Compound & Method & Remark & Result \\
\hline
I-42d MgGeP2(100) on Fd-3m Si(110), fit 2 & r²SCAN+rVV10 with HSE06 band edges & - & barrier height for holes going from MgGeP2 to Si -0.683 eV; barrier height for electrons going from Si to MgGeP2 0.287 eV \\
silica(101) [P41212] on monoclinic tin niobate (001) & r²SCAN+rVV10 with HSE06 band edges & - & barrier height for holes going from SiO2 to SnNb2O6 -2.67 eV; barrier height for electrons going from SnNb2O6 to SiO2 2.41 eV \\
monolayer MoSe2 on Ni(111) & r²SCAN+rVV10 with HSE06 band edges & this method failed a lab check: a barrier's change between two contacts, against spectra & Schottky barrier to the conduction band 0.796 eV; Schottky barrier to the valence band 1.01 eV \\
Im-3m V(111) on P4/nmm Ba2OTe(001) & r²SCAN+rVV10 & this method failed a lab check: work of separation & interfacial work of separation 1.07 J/m² \\
cubic V3Ge(110)/cubic iron(110) stack & r²SCAN+rVV10 & - & interfacial work of separation 5.34 J/m²; shortest nearest-neighbor distance across the interface 2.35 Å; work function difference (V3Ge minus Fe) -1.26 eV \\
hexagonal tungsten carbide (10-10)/rhombohedral Ge4As2Te7(0001) stack & r²SCAN+rVV10 & - & shortest nearest-neighbor distance across the interface 2.21 Å; interface dipole potential 0.930 eV \\
tetragonal calcium tungstate (112)/hexagonal cadmium selenide (10-10) stack, fit 2 & r²SCAN+rVV10 & - & interfacial work of separation 0.620 J/m²; shortest nearest-neighbor distance across the interface 2.30 Å; interface dipole potential -0.218 eV \\
cubic holmium arsenide (100) contact to rhombohedral calcium cyanamide (01-12) & r²SCAN+rVV10 with HSE06 band edges & this method failed a lab check: a barrier's change between two metals on one substrate; 4f levels left out & Schottky barrier to the conduction band 2.15 eV; Schottky barrier to the valence band 2.70 eV \\
monolayer aluminum oxychloride stacked on monolayer platinum dioxide & r²SCAN+rVV10 with HSE06 band edges & this method failed a lab check: barrier for holes & barrier height for holes going from PtO2 to AlOCl 0.617 eV \\
I4/mmm Sr2ZnN2(001) on Fd-3m Ge(100), fit 4 & r²SCAN+rVV10 with HSE06 band edges & - & barrier height for holes going from Sr2ZnN2 to Ge -0.593 eV; barrier height for electrons going from Ge to Sr2ZnN2 0.357 eV \\
cubic TbZn(110)/cubic vanadium(110) stack & r²SCAN+rVV10 & - & interfacial work of separation 3.15 J/m²; shortest nearest-neighbor distance across the interface 2.67 Å; work function difference (TbZn minus V) -1.34 eV \\
silicon carbide (110) [F-43m] on tetragonal Ca4As2O(101), fit 3 & r²SCAN+rVV10 with HSE06 band edges & - & barrier height for holes going from SiC to Ca4As2O -1.65 eV; barrier height for electrons going from Ca4As2O to SiC -1.28 eV \\
cubic dirhodium phosphide (100)/monoclinic hafnium tritelluride (001) stack & r²SCAN+rVV10 & - & interfacial work of separation 2.27 J/m²; shortest nearest-neighbor distance across the interface 2.55 Å; work function difference (Rh2P minus HfTe3) -0.330 eV \\
trigonal lanthanum oxide (0001) on cubic gallium arsenide (111)B & r²SCAN+rVV10 with HSE06 band edges & - & barrier height for holes going from La2O3 to GaAs -2.29 eV; barrier height for electrons going from GaAs to La2O3 1.68 eV \\
Fm-3m PbF2(111) on R-3c Al2O3(0001) & r²SCAN+rVV10 with HSE06 band edges & - & barrier height for holes going from PbF2 to Al2O3 -0.300 eV; barrier height for electrons going from Al2O3 to PbF2 -3.07 eV \\
cubic potassium chloride (100)/cubic cesium fluoride (100) stack & r²SCAN+rVV10 & - & interfacial work of separation 0.354 J/m²; shortest nearest-neighbor distance across the interface 2.85 Å; interface dipole potential 1.80 eV \\